PBEsol run on Ga4AlBi5 (I-4, no. 82) (remark: doubtful) finished: density of states within about 0.2 eV of the Fermi level = 0.066 states/eV per atom
PBEsol run on Ta3NbRu4 (Pmmm, no. 47), at 3 gigapascals finished: density of states within about 0.2 eV of the Fermi level = 0.834 states/eV per atom
PBEsol run on FePtPdNi (Pmmm, no. 47), ε_biax = +3% in the (001) plane finished: density of states within about 0.2 eV of the Fermi level = 0.866 states/eV per atom, mean Fermi velocity = 2.902 10⁵ m/s, spin polarisation near the Fermi level = -54.65 %, largest spin moment on one atom = 3.253 μB
PBE run on AgCuAl2 (Pmm2, no. 25) finished: density of states within about 0.2 eV of the Fermi level = 0.242 states/eV per atom, mean Fermi velocity = 8.452 10⁵ m/s
PBE run on Nb4CN2 (I4/mmm, no. 139), ε_biax = +0.75% in the (001) plane finished: density of states within about 0.2 eV of the Fermi level = 0.475 states/eV per atom, energy relative to the unstrained cell = 2.456 meV/atom, mean in-plane stress, positive in tension = 4.428 GPa
PBEsol run on Pt3Hg3Sn2 (Pm) finished: density of states within about 0.2 eV of the Fermi level = 0.339 states/eV per atom
PBEsol run on K2TaBiO6 (P4/mmm, no. 123), lattice fixed to that of K2TaNbO6 finished: density of states within about 0.2 eV of the Fermi level = 0.122 states/eV per atom
PBE run on LiAu3 (I4/mmm), +2.25% biaxial strain in the (001) plane, other dimensions held finished: density of states within about 0.2 eV of the Fermi level = 0.270 states/eV per atom, mean Fermi velocity = 10.04 10⁵ m/s, energy relative to the unstrained cell = 10.64 meV/atom, mean in-plane stress, positive in tension = 4.366 GPa